| Crystal | Symmetry | Functional | Result |
|---|---|---|---|
| Mn₅Co₆Ge | Immm | DFT (r2SCAN) | 11 component of the elastic stiffness tensor in Voigt notation 393 GPa; 12 component of the elastic stiffness tensor in Voigt notation 153 GPa; 13 component of the elastic stiffness tensor in Voigt notation 75.0 GPa; 22 component of the elastic stiffness tensor in Voigt notation 318 GPa; 23 component of the elastic stiffness tensor in Voigt notation 151 GPa; 33 component of the elastic stiffness tensor in Voigt notation 394 GPa |
| CaSnSb | P4/nmm | r²SCAN+rVV10 | 11 component of the elastic stiffness tensor in Voigt notation 68.0 GPa; 12 component of the elastic stiffness tensor in Voigt notation 47.1 GPa; 13 component of the elastic stiffness tensor in Voigt notation 7.7 GPa; 33 component of the elastic stiffness tensor in Voigt notation 84.9 GPa; 44 component of the elastic stiffness tensor in Voigt notation 13.2 GPa; 66 component of the elastic stiffness tensor in Voigt notation 45.6 GPa |
| TlF (thallium monofluoride) | P4/nmm | r²SCAN+rVV10 | 11 component of the elastic stiffness tensor in Voigt notation 44.8 GPa; 12 component of the elastic stiffness tensor in Voigt notation 24.0 GPa; 13 component of the elastic stiffness tensor in Voigt notation 14.0 GPa; 33 component of the elastic stiffness tensor in Voigt notation 33.4 GPa; 44 component of the elastic stiffness tensor in Voigt notation 9.4 GPa; 66 component of the elastic stiffness tensor in Voigt notation 21.8 GPa |
| ScVSbO₆ | C2/c | r²SCAN+U | 46 component of the elastic stiffness tensor in Voigt notation 12.3 GPa |